As₂PSc₆Se₃ (space group C2/m) by r²SCAN => volume 20 Å^3/atom
Ge₅Si (space group P6₃mc) by PET-OMAD-S (machine-learned potential) => volume 22 Å^3/atom
LaPdSi (space group I4₁md) by HSE06 => volume 22 Å^3/atom
Kr (space group P6₃/mmc), at 1 GPa by rVV10 => volume 37 Å^3/atom
AlCV₂ (space group R3m) by SCAN => volume 12 Å^3/atom
Mg2Sb2O7 (space group C2/m) by GGA-PBEsol => volume 14 Å^3/atom
Hf2ZrIr6Pt3 (space group C2/m) by GGA-PBEsol => volume 15 Å^3/atom
Cu₃In (space group Pm3̄m) by HSE06 => volume 14 Å^3/atom